First-principles data

- hydroxylated α-Al2O3(0001) surface with 15.3 nm⁻² of bridging OH, reaction OH* + N2H4 → NHNH2* + H2O (surface group's replacement), 1.37 nm² surface cell: r²SCAN+rVV10 ΔZPE‡ relative to the adsorbed pre-reaction complex -0.16 eV, ΔZPE‡ relative to the separated reactants -0.12 eV, ZPE correction to the pre-reaction adsorption energy 0.04 eV
- Ge(111) with a monolayer of H (one on each outermost Ge atom), etch step (*Ge)SiH2(OH) + HF(g) + H2O(g) → *GeH + H2O(g) + SiH2F(OH)(g) (HF breaking the last Si-Ge back bond, with H2O as the proton's relay), 1.25 nm² supercell: r²SCAN+rVV10 vibrational zero-point correction to ΔE‡ with respect to the pre-reaction adsorption complex 0.03 eV, ZPE correction to ETS (referenced to the separated reactants) 0.19 eV, zero-point correction ΔE_ZPE to the adsorption energy of the co-adsorbed reactant pair 0.16 eV, zero-point vibrational energy (ZPVE) correction to the reaction energy, with reactants and products at infinite separation 0.01 eV